DFT results

At the HSE06 ΔSCF on r2SCAN+rVV10 geometries level, a C atom (in C2H4O; bonded to H, O and C, and to O of the surface) of reacted MeCHO (inserted into a surface Si-O bond) on amorphous SiO2 with 4.1 F atoms/nm² (adsorbate coverage of 0.69 per nm²) (remark: not checked against measurements; one small patch, and a learned potential made the glass; the surface is metastable, as it has a lower form; other products may be lower) shows a core-level C 1s binding-energy shift (relative to C bonded to H, O and C in gaseous MeCHO) of 0.40 eV.

According to ωB97M-V/SMD//B3LYP-D4, the intermediate in the aqueous cleavage of the Si-C bond of Si(OH)3-C(SiH3)3 (a cluster model of SiC or SiCO) by OH⁻ (3 further explicit waters, etchant at 1 mol/L, associative path; at this point: adduct) has a WBI(Si–C_leaving) of 0.65, an IAO charge on the central Si atom of 1.77 e and a charge of the departing C atom in the intrinsic atomic orbital basis of -1.44 e.